Simulation summary

Compound, Symmetry, System, Method, Result, measured
Ti2W2AlC3, P63/mmc, (10-10) surface, DFT-r2SCAN, surface energy 2.08 J/m2, -
Cr1 Si1 Te3, R-3, -, DFT-HSE06, calculated least direct gap 1.28 eV, smallest direct gap = 1.2 eV